2H-aluminium nitride, $\mathrm{V_{Al}}$-$\mathrm{Y_{Al}}$ associate, total spin moment of 2 μB in the +1 charge state and 3 μB in the 0 charge state, with a metastable structure in the +1 charge state | HISS (remark: the same atoms are lower as another defect; may be a broken-symmetry spin state; the spin is unsure; such values missed their lab check) | structural relaxation energy of the q = +1 state from the atomic positions of the q = 0 state: 0.99 eV | Huang–Rhys factor for lattice relaxation after the charge-state change 0 → +1, evaluated in charge state +1: 25 | ħΩ (charge +1, +1/0 configuration coordinate): 34 meV | structural relaxation energy of the q = 0 state from the atomic positions of the q = +1 state: 0.71 eV | Huang–Rhys factor for lattice relaxation after the charge-state change +1 → 0, evaluated in charge state 0: 17 | ħΩ (charge 0, +1/0 configuration coordinate): 34 meV
reaction Ru(PhEt)(chd)* → Ru(chd)* + PhEt* on Ru(0001) precovered with 5.0 O per nm², 1.59 nm² cell, PhEt: ethylbenzene, chd: 1,3-cyclohexadiene | r²SCAN+rVV10//rev-vdW-DF2 (remark: the same calculation in rev-vdW-DF2 missed its lab check on clean surfaces' barriers; DFT didn't follow the whole path; the saddle is mainly another motion than the bond's breaking) | activation energy from the adsorbed reactant: 1.09 eV
gas-phase dissociative electron attachment e⁻ + BH2(OtBu) → BH(OtBu)⁻ + H | PBE0-D3(BJ)//ωB97X-D3(BJ) (remark: not checked against measurements) | 0 K thermochemical threshold energy: 4.29 eV
a-SiO$_{2}$ with OH coverage of 4.1 nm⁻², Si atom (in H3OSi; bonded to 2 H and O, and to O of the surface) of the adsorbed product of the step O-SiH2I* + H2O → O-SiH2(OH)* + HI (earlier: SiH2I2 binds at O-H and loses I as HI), 0.69 nm⁻² coverage | HSE06 ΔSCF on r²SCAN+rVV10 geometries (remark: its lab check passed, but had no case like this; one small patch, and a learned potential made the glass; the surface is metastable, as it has a lower form; the product may have lower forms) | Si 2p3/2 XPS binding energy referred to the vacuum level of the surface before adsorption and calibrated to a single measured peak: 107.93 eV | E$_{B}$(Si 2p3/2) − E$_{B}$(substrate Si 2p3/2): -0.98 eV
D022 Al3Hf(112) under a thin melt-quenched SiO2 layer, layer of 39 atoms per nm², mean of 2 samples, 116 Å² surface cell | r²SCAN + Boltzmann transport (remark: this method missed its lab check on pure metals; a learned potential made the layer) | fraction of drift momentum lost in surface scattering, 1 - p (0 if specular): 0.894 | dρ/d(1/t) per surface in the thick-film limit, averaged over transport directions: 23.68 μΩ cm nm | thickness-normalised excess resistivity Δρ·d for one surface of a thick film, current in the [11$\bar{1}$] direction: 27.92 μΩ cm nm | thickness-normalised excess resistivity Δρ·d for one surface of a thick film, current in the [1$\bar{1}$0] direction: 19.43 μΩ cm nm
surface reaction MoO(OH)_ads → MoO$_{2}$_ads + H_ads on single-crystal Mo(321) | optB88-vdW//rev-vdW-DF2 (remark: the same calculation in rev-vdW-DF2 missed its lab check) | activation energy from the adsorbed reactant: 0.44 eV
amorphous Al$_{2}$O$_{3}$ with 7.2×10¹⁴ OH/cm², reaction CoCp(CO)2 → Co(C5H5)(CO)* + CO (CoCp(CO)2 = dicarbonyl(cyclopentadienyl)cobalt), 1.11 nm² of surface per supercell | ωB97M-V//r²SCAN+rVV10 (remark: r2SCAN+rVV10 missed its lab check on barriers; includes a surface proton's move; its electronic state is in doubt; one patch of a glass that a learned potential made; the slab has a lower form) | activation energy from the adsorbed state: 1.30 eV
cubic boron nitride, $\mathrm{Mg_{i}}$, defects of charge +2 at 1×10²⁰ cm⁻³, 300 K, single-mode relaxation time approximation, no scattering by free electrons or holes | HSE06 (partly with r²SCAN force constants) + T-matrix and Boltzmann transport (remark: the same calculation in r2SCAN missed its lab check on dopants that give free carriers; the defect's scattering is probably a little low; from a small supercell, whose images affect the defect strongly) | frequency at which the cumulative κ$_{L}$ reaches 50% of its total: 4.9 THz | phonon mean free path at 50% cumulative thermal conductivity: 920 nm
gaseous SeO3⁺, doublet, cation of: selenium trioxide | ωB97X-D3(BJ) | Hirshfeld partial charge on selenium: 1.02 e | minimum Hirshfeld charge on a single O atom: -0.07 e | maximum O partial atomic charge (Hirshfeld): 0.12 e | Hirshfeld spin density on Se: 0.03 | lowest spin population on an individual oxygen atom from Hirshfeld analysis: 0.03 | maximum Hirshfeld spin population on a single O atom: 0.92
a-InGaZnO$_{4}$ obtained at a quenching rate of 270 K ps⁻¹, Zn atom (bonded to 4 O; to 5 O without the defect; 3.14 Å from the defect) at interstitial H (charge -1; as H on metal; nearest metals Zn at 1.6 Å, Zn at 2.0 Å, In at 2.7 Å, Ga at 2.8 Å and Zn at 3.1 Å) | HSE06 on r²SCAN geometries (remark: such values missed their lab check; a learned potential made the glass; usually not the lowest form at this charge; includes a lasting rearrangement of the glass) | ⁶⁷Zn quadrupolar coupling constant C_Q: -27.2 MHz
atomic Ni adsorbed on Al/Ni-terminated NiAl(110) precovered with 12.8 Al per nm², 0.94 nm² cell | rev-vdW-DF2 | shortest adsorbate-to-substrate Ni–Al bond distance: 2.50 Å
second intermediate in the aqueous cleavage of the Si-Si bond of SiF3-SiH3 (a cluster model of silicon) by OH⁻, 3 further explicit waters, etchant at 1 mol/L, associative path; at this point: adduct | ωB97M-V/SMD//B3LYP-D4 | Si-Si Wiberg bond order (bond to the leaving group): 0.88 | charge of the central Si in Knizia's intrinsic atomic orbital scheme: 1.65 e | charge of the departing Si atom in the intrinsic atomic orbital basis: 0.25 e | WBI of the newly formed Si–O bond: 0.69
two-atom system of uncharged Ni and Rh in free space, head-on approach along the lowest potential curve found, at the stated c.m. energy | scalar-relativistic CCSD(T) (remark: not checked against measurements; less sure, as one determinant describes the pair poorly) | closest-approach distance at 1 eV: 1.690 Å | closest-approach distance at 3 eV: 1.615 Å
F-loss channel forming TaO⁻ in DEA to gaseous TaOF | B2GP-PLYP-D3(BJ)//ωB97X-D3(BJ) (remark: not checked against measurements; spin-contaminated) | 0 K thermochemical threshold energy: 5.17 eV
gaseous CHFClBr, name: bromochlorofluoromethane | binary-encounter-Bethe (BEB) theory on Hartree-Fock orbitals with an ωB97M-V threshold (remark: not checked against measurements) | total ionisation cross section σ$_{ion}$ for 100 eV electrons: 9.24 Å² | total ionisation cross section σ$_{ion}$ for 200 eV electrons: 7.43 Å² | total ionisation cross section σ$_{ion}$ for 500 eV electrons: 4.41 Å² | total ionisation cross section σ$_{ion}$ for 1000 eV electrons: 2.69 Å²
reaction MoO(OH)$_{2}$(g) + e⁻ → MoO(OH)⁺(g) + OH⁻(g) + e⁻ | r²SCAN-D4//ωB97X-D3(BJ) (remark: not checked against measurements; a ground state's spin is unsure) | 0 K thermochemical threshold energy: 10.80 eV
the gas-phase dissociation MoOCl4 → MoOCl3 + Cl | B2GP-PLYP-D3(BJ)//ωB97X-D3(BJ) (remark: not checked against measurements) | dissociation energy at 0 K: 2.21 eV
bare W(110), H2O adsorbed on a full inhibitor layer of aniline (bound by aniline → C6H6N* + ½ H2; 2.0 per nm²), 1.48 nm² cell, gas at 10 Pa | transition-state theory on optB88-vdW//r²SCAN+rVV10 (remark: r2SCAN+rVV10 missed its lab check on layers' densities and losses; includes a rearrangement of the surface) | lg θ$_{eq}$ for molecular adsorption at 250 °C, with no reactions considered: -4.8
a free-standing (011) film of 8 cation layers cut from polar orthorhombic (Pca21) Hf0.5Zr0.5O2, polar axis c, Hf and Zr in alternate planes, in-plane lattice relaxed, with areas as cut, with 1 × (OH⁻ added on the positive face and H⁺ added on the negative face) per 37 Å² cell | r²SCAN on r²SCAN+rVV10 geometries (remark: not checked against measurements) | E$_{surf}$ (mean of both faces, relative to the crystal and free H2O at 0 K): 1.15 J m-2 | relative energy (references: bulk monoclinic P21/c and free H$_{2}$O, 0 K): 389.6 meV per cation | energy of the parent bulk crystal relative to the bulk monoclinic (P21/c) phase: 54.6 meV per cation
Ti(NH$_{3}$)(ads) → Ti(NH$_{2}$)(ads) + H(ads) on TiN(100) with mixed N/Ti termination | optB88-vdW//rev-vdW-DF2 (remark: the same calculation in rev-vdW-DF2 missed its lab check; the barrier may be too low, as DFT didn't follow the whole path) | activation energy from the adsorbed reactant: 0.49 eV
amorphous In-Ga-Zn oxide (In:Ga:Zn = 1:2:1), O atom (bonded to 2 In, 1 Ga and 1 Zn; 3.43 Å from the defect) at interstitial H (charge +1; as a hydroxyl; nearest metals Ga at 2.5 Å, Ga at 2.5 Å, In at 2.6 Å, Ga at 2.9 Å and Ga at 3.3 Å) | r2SCAN meta-GGA (remark: not checked against measurements; a learned potential made the glass; without the cell's charged background, about 0.2 eV higher per unit of positive charge; with the core hole its sign may differ) | ΔE$_{B}$(O 1s, initial state) with respect to the pristine-film O average: -0.18 eV | defect-induced initial-state shift in the O 1s binding energy of the same atom: -0.43 eV
the gas-phase dissociative electron attachment e⁻ + SiMe3(OAc) → SiMe2(OAc) + CH3⁻ | B2GP-PLYP-D3(BJ)//ωB97X-D3(BJ) (remark: not checked against measurements) | 0 K thermochemical threshold energy: 3.94 eV
beta-trisilicon tetranitride, $\mathrm{N_{i}}$, charge 0, spin 1/2, about Cs symmetry, nucleus: Si with 4 N at 1.72 to 1.74 Å, 4.25 Å from the atom with the most spin, mean of 2 alike | DD-PBE0 on HSE06 geometries (remark: the isotropic part lacks core polarization) | A$_{iso}$(²⁹Si): -5.98 MHz | ²⁹Si anisotropic hyperfine parameter b (with A∥ = a + 2b): -0.71 MHz
AlRe$_{2}$ [I4/mmm], randomly located aluminum vacancy defects (V_Al), c = 6.2/100 per lattice site, or 19% relative to Al sites only | DFT (PBEsol) (remark: a cell changed shape, which a film might not allow) | root mean square deviation (RMSD) of atomic positions from the lattice sites: 0.08 Å | largest principal strain against the perfect crystal at equal volume (in any cell, uncertain by up to 2 points): 3.5 %